DFT results

Q: What does DFT (r2SCAN) give for a (110)-oriented surface of Rh2SiZn [Fm-3m]?
A: The γ_surf is 1.36 J/m².

Q: What does DFT (PBEsol) give for a (10-1)-oriented surface of Co2In5Zr4 [P2/m] (without spin polarization)?
A: The γ_surf is 1.21 J/m².